DFT results

SnNbVS6 [Cm]
functional: HSE06
highest spin magnetic moment among all atomic sites: 1.457 μ_B